crystal & case & functional & remark & reactive adsorption energy from the gas (negative if exothermic) [eV] \\
\hline
MoO2Cl2 adsorbed on Si(111), with one H on each top Si atom & coverage 0.87 per nm², reacted: split into MoOCl2 (on H and Si) and O (on Si), 1 Mo-O bond opened & rev-vdW-DF2//r2SCAN+rVV10 & not checked against measurements; other products may be lower & -0.18 \\